- strontium selenate (No. 88), (0 0 1) surface plane, 9.1 Å thick layer: GW (G₀W₀@r2SCAN) calculated smallest valence-to-conduction band gap at the same k-point 7.672 eV